Simulation summary

[r²SCAN+rVV10] amorphous Si3N4, surface groups: 4.3 NH2/nm² + 4.3 NH/nm², reaction N-H* + Ru(EtCp)2 → N-Ru(EtCp)* + EtCpH (Ru(EtCp)2 = bis(ethylcyclopentadienyl)ruthenium) at a full inhibitor layer of butyltrihydroxysilane (bound by Si(nBu)(OH)3 + NH2* → SiC4H11O3* + NH3; 3.4 per nm²), less one molecule per cell,, supercell area of 1.16 nm² (remark: an unconfirmed saddle; one patch of a glass that a learned potential made; the reference layer relaxed to a lower form; the slab has a lower form): Bader net atomic charge of the reacting N at the saddle point = -1.60 e, Bader net atomic charge of the reacting H at the saddle point = 0.33 e, Bader net atomic charge of the reacting Ru at the saddle point = 0.76 e, Bader net atomic charge of the reacting C at the saddle point = -0.13 e